First-principles data

According to r²SCAN, the (123) surface of Y3Pt2Ga9 (Immm) (ending in 2 Ga over Ga) has a directionally averaged tensile surface stress of 1.5 N/m.

According to r²SCAN, the (111) surface of AuIn2 (Fm-3m) (ending in In over Au) has a directionally averaged tensile surface stress of 0.8 N/m.

At the r²SCAN+U level, LuV2O6 (001) (P-1, #2) (outermost layer O, subsurface O and V) shows a directionally averaged tensile surface stress of 0.8 N/m.

At the r²SCAN level, CaZnSi (10-10) (P63/mmc, #194) (outermost layer half a layer of Ca, subsurface ZnSi) shows a directionally averaged tensile surface stress of -0.5 N/m.

At the r²SCAN level, the (011) surface of BaCuO2(O2) (P-1) (ending in BaO over O) shows a directionally averaged tensile surface stress of 0.0 N/m.

According to r²SCAN+rVV10, ReOF4 (100) (C2/c, #15) (outermost layer half a layer of F, subsurface F, 2 F, Re, OF, Re and OF) has a directionally averaged tensile surface stress of 0.0 N/m.

At the r²SCAN level, Y2Sc3Rh2 (100) (C2/m, #12) (outermost layer half a layer of Sc, subsurface Sc and YRh) shows a directionally averaged tensile surface stress of 0.9 N/m.

At the r²SCAN level, Y5Si4 (100) (P21/c, #14) (outermost layer Si, subsurface Y and Y) shows a directionally averaged tensile surface stress of 0.5 N/m.

At the r²SCAN level, Sc7Ga3N2 (100) (Cmmm, #65) (outermost layer Sc7Ga3N2, subsurface Sc7Ga3N2) shows a directionally averaged tensile surface stress of 2.0 N/m.

According to r²SCAN, Ag3CuO2 (10-11) (R-3m, #166) (outermost layer half a layer of Ag, subsurface O) has a directionally averaged tensile surface stress of 0.1 N/m.

At the r²SCAN level, L12 LaPd3 (111) (outermost layer LaPd3, subsurface LaPd3) shows a directionally averaged tensile surface stress of 2.0 N/m.

According to r²SCAN, the (101) surface of MgZrNi2Bi2 (I-42d) (ending in half a plane of Ni over MgBi) has a directionally averaged tensile surface stress of 1.0 N/m.

According to r²SCAN+rVV10, CsCuBr3 (011) (C2221, #20) (outermost layer half a layer of Br, subsurface CuBr) has a directionally averaged tensile surface stress of 0.1 N/m.

According to r²SCAN+rVV10, InGaBr4 (010) (P2/c, #13) (outermost layer In, subsurface 2 Br and 4 Br) has a directionally averaged tensile surface stress of 0.1 N/m.

At the r²SCAN+rVV10 level, the (0001) surface of Ba3P2S8 (P-3m1) (ending in Ba over 3 S) shows a directionally averaged tensile surface stress of 0.4 N/m.

According to r²SCAN, HfTi3C4 (110) (Pm-3m, #221) (outermost layer half a layer of Ti2C2, subsurface HfTiC2) has a directionally averaged tensile surface stress of 0.9 N/m.

According to r²SCAN, Zn2SnO4 (100) (P4122, #91) (outermost layer half a layer of Zn2O4, subsurface ZnSn) has a directionally averaged tensile surface stress of 0.3 N/m.

According to r²SCAN, MoP2 (010) (Cmc21, #36) (outermost layer P, subsurface Mo) has a directionally averaged tensile surface stress of 1.5 N/m.

According to r²SCAN, YNiAl3 (100) (Pnma, #62) (outermost layer Al, subsurface NiAl) has a directionally averaged tensile surface stress of 1.7 N/m.

At the r²SCAN+rVV10 level, MgCdTe2 (001) (P-4m2, #115) (outermost layer half a layer of Cd, subsurface Te) shows a directionally averaged tensile surface stress of 0.0 N/m.

According to r²SCAN, the (100) surface of SrAu2Al (Pnma) (ending in Au over SrAu) has a directionally averaged tensile surface stress of 0.6 N/m.

At the r²SCAN level, the (116) surface of Ba2ZnF6 (I4/mmm) (ending in F over half a plane of F and Ba) shows a directionally averaged tensile surface stress of 0.5 N/m.

At the r²SCAN+rVV10 level, the (013) surface of Y3C (Immm) (ending in half a plane of Y over Y and C) shows a directionally averaged tensile surface stress of 0.7 N/m.

At the r²SCAN level, Ba2Mg3In5 (112) (P-4m2, #115) (outermost layer 2 In, subsurface Ba2Mg3In) shows a directionally averaged tensile surface stress of 0.4 N/m.

According to r²SCAN, Sc6FeGa2 (10-10) (P-62m, #189) (outermost layer Sc, subsurface Ga) has a directionally averaged tensile surface stress of 0.7 N/m.

According to r²SCAN+rVV10, HgZn3Te4 (010) (Pmn21, #31) (outermost layer HgZnTe, subsurface Te) has a directionally averaged tensile surface stress of 0.2 N/m.

According to r²SCAN+rVV10, AuIn5Te8 (100) (C2, #5) (outermost layer 2 Te (out of InTe2), subsurface In (out of InTe2) and Te) has a directionally averaged tensile surface stress of 0.2 N/m.

According to r²SCAN+rVV10, the (101) surface of In4Sb3Se (I-42m) (ending in half a plane of Se over In) has a directionally averaged tensile surface stress of 1.3 N/m.

According to r²SCAN+rVV10, BaSb2 (001) (P21/m, #11) (outermost layer Sb, subsurface Ba) has a directionally averaged tensile surface stress of -1.8 N/m.

At the r²SCAN level, TaMoC (100) (P4/nmm, #129) (outermost layer TaMoC, subsurface TaMoC) shows a directionally averaged tensile surface stress of 2.7 N/m.

At the r²SCAN level, the (101) surface of ThCr2Si2-type BaRh2As2 (I4/mmm) (ending in As over Rh) shows a directionally averaged tensile surface stress of 0.6 N/m.

According to r²SCAN, Sc2V3Si4 (110) (P41212, #92) (outermost layer Sc4VSi4, subsurface 2 Si) has a directionally averaged tensile surface stress of 1.7 N/m.